Computed values

We ran r2SCAN meta-GGA on HfAl12 in No. 176 and found that its E_form is -0.03 eV per atom.